Calculated properties

Ba2Sr2SiGeS8 [Pm]
functional: hybrid DFT (HSE06)
average Si-site bond length (4 nearest neighbors): 2.120 Å